DFT results

Crystal, Space group, Theory, Calculated energy band gap [eV]
Li2Te·2H2O, Cmmm, hybrid DFT (HSE06), 3.6